Computed values

compound	system	method	remark	result
substitutional N at the O site in a-InGaZnO with In:Ga:Zn = 1:1:2	at an O site originally bonded to Ga at 1.90 Å, Zn at 2.08 Å, In at 2.09 Å, Zn at 2.25 Å	hybrid DFT (HSE06)	a learned potential made the glass; not checked against measurements, and a related check on crystals missed; a single hole may be bound too weakly; one site in one model	donor ionization energy (0/+1) 1.44 eV; E$_{c}$ − ε(−1/0) 1.56 eV; ε(0/+1) − E$_{v}$ 1.04 eV; acceptor ionization energy (−1/0) 0.91 eV
gaseous SbOF2	name: difluorooxoantimony	CCSD(T)//ωB97X-D3(BJ)	not checked against measurements; a ground state's spin is unsure	adiabatic ionisation energy 11.14 eV
zinc blende AlN co-doped with 25% Mg and 25% Si on the cation sites	stress-free, one quasi-random Al24Mg12Si12N48 cell	DFT (r2SCAN)	not checked against measurements	unit-cell dimension a 4.391 Å
anatase TiO2 with 1 Zr for Ti in 8 formula units	(101) film at +2% biaxial strain, space group P1	r2SCAN+rVV10	not checked against measurements	avg. bond distance for Ti 1.956 Å; length of the shortest bond to any titanium atom 1.879 Å; ECN of Ti 5.8; largest deviation of Ti from its ideal lattice site 0.11 Å; avg. bond distance for Zr 2.073 Å; length of the shortest bond to any zirconium atom 2.033 Å
the gas-phase dissociative electron attachment e⁻ + InMe2(SiCl3) → InMe(SiCl3)⁻ + CH3	-	B2GP-PLYP-D3(BJ)//ωB97X-D3(BJ)	not checked against measurements	thermochemical threshold E$_{th}$(0 K) 0.16 eV
Hf$_{0.5}$Zr$_{0.5}$O$_{2}$:Sn (Pca2₁, Sn on 6.25% of cation sites)	stress-free, one quasi-random Hf15Zr15Sn2O64 cell, uniform polarization reversal with oxygen crossing the cation planes, through Pbcm	DFT (r2SCAN)	not checked against measurements	polarization switching barrier 162.0 meV per formula unit; energy offset of the reversed-polarization state from the starting state, without dopant migration 0.7 meV per formula unit; spontaneous polarisation along c, taken as half the switched charge 70.8 μC cm⁻²
NH$_{2}$ adsorbed on α-cristobalite SiO$_{2}$(101) with 2.4 × 10¹⁴ OSiMe3 and 2.4 × 10¹⁴ OH per cm²	coverage 0.61 per nm², intact	r2SCAN+rVV10	one of several forms of this termination; at best metastable, as a reacted form is lower in r2SCAN+rVV10	Q$_{Bader}$(adsorbate), net 0.04 e; adsorption-induced vacuum level shift -0.19 eV; unsigned net spin moment of the adsorbate by Hirshfeld population analysis 0.94 Bohr magnetons
amorphous indium gallium zinc oxide with an atomic ratio of In:Ga:Zn = 4:1:1	O atom (bonded to 4 In; 2.06 Å from the defect) at interstitial H (charge -1; as a hydroxyl; nearest metals Ga at 2.4 Å, In at 2.6 Å, In at 2.7 Å, In at 2.8 Å and In at 3.2 Å)	HSE06 on r2SCAN geometries	such values missed their lab check; a learned potential made the glass; metals trap two of the electrons, and in HSE06 such forms are almost never as stable as charge +1; includes a lasting rearrangement of the glass	¹⁷O QCC (C_Q) -2.12 MHz